First-principles data

formula & space group & method & largest principal static electronic refractive index n(0) & effective single-oscillator energy [eV] \\
\hline
InSiSe3 & P-31m & r²SCAN+rVV10 with the gap of HSE06, with independent particles & 2.89 & 4.7 \\